DFT results

According to r2SCAN, substitutional Ru on the Ti site in amorphous TiN (mean of the per-site values) (remark: not checked against measurements; a learned potential made the glass; some hops don't start from their lowest state; the electronic state varies in some hops; sites were chosen for an easy hop of the host's atom) has an energy barrier for hopping into an adjacent Ti vacancy of 1.19 eV.